Computed values

Ni at the Σ5 (310)[001] symmetric tilt grain boundary in fcc Rh, one solute atom per 0.91 nm² / DFT-r2SCAN (remark: not checked against measurements) / FS segregation energy with the solute staying at the site exposed by cleavage, substitutional site in bulk Rh as zero (negative = bound): -0.06 eV